{"compound": "4H-silicon carbide", "space_group": "P63mc", "system": "Pd_Si, 4H polytype, charge +1, spin 1/2, on the hexagonal site of Si, about C3v symmetry, nucleus: C with 3 Si at 1.86 Å and 1 Pd at 2.09 Å, with the most spin", "method": "DD-PBE0 on HSE06 geometries", "isotropic ¹³C hyperfine coupling a [MHz]": 49.1, "axial ¹³C hyperfine coupling b (A∥ = a + 2b) [MHz]": 31.7, "net spin on the atom (in its Voronoi cell) [electrons]": 0.334}